bare Cu(111), reaction Ru(EtCp)2 → C14H17Ru* + H* (by C-H scission; Ru(EtCp)2 = bis(ethylcyclopentadienyl)ruthenium) at a full inhibitor layer of CF3COOH (bound by CF3COOH → C2O2F3* + ½ H2; 6.1 per nm²), less one molecule per cell,, 1.48 nm² cell
functional: r2SCAN+rVV10
q_Bader of the reacting Cu atom at the transition state: 0.21 e
q_Bader of the reacting C atom at the transition state: -0.15 e
q_Bader of the reacting H atom at the transition state: -0.18 e